Compound	Case	Theory	Remark	E_ads − E_ads(clean surface), positive if weaker [eV]
CH3O-precovered (7.9 nm⁻²), Si-terminated TaSi2(10-12) with adsorbed SiH2I2	1.53 nm² surface supercell	r²SCAN+rVV10//rev-vdW-DF2	the same calculation in rev-vdW-DF2 missed its lab check on clean surfaces; the surface itself rearranges; the layer rearranges into a lower form than its reference; an adsorbed state may be short-lived; it may split as it lands; the layer has a lower arrangement that the search missed; the search may have missed a lower arrangement of the layer; may include a further rebuilding of the surface; it binds differently on the clean surface	0.75